Crystal	Space group	Method	Remark	Result
orthorhombic Cu4Ga4Tm3(1 2 1) surface	Immm	r2SCAN	-	adsorption energy of whole NH3 in r2SCAN -1.20 eV
hexagonal InMg2(10-10) surface	P-62m	r2SCAN	-	work function 3.9 eV
tetragonal GeLaRu(0 0 1) surface	P4/nmm	RPBE	-	adsorption energy of N by RPBE -0.13 eV
Al2O3: α-Al2O3 with 1 Hf and 1 Mg added, and 3 Al removed, in charge state −1, structure 565b95	-	PBEsol	-	energy from the start 1.13 eV
BaPb	Cmcm	PBE	-	density 6.73 g/cm³; energy above competing phases -50 meV/atom; cohesive energy 3.02 eV/atom; states at Fermi level 0.39 per eV per atom
Au Σ5(310) with Ge and Y	-	PBE	-	work of separation 1.56 J/m²; segregation energy -0.521 eV per solute; boundary expansion 1.77 Å
phosphorus-doped ZnTe with a dopant concentration of 10^18.3 cm⁻³, grown at 1000 °C and anion share 0.4	-	r2SCAN	in holes, at the solubility limit	log10 of the doping limit per cm³ 20.26
monoclinic O4Sn3	P2_1/c	r2SCAN+rVV10	-	net moment 0.0 μB per atom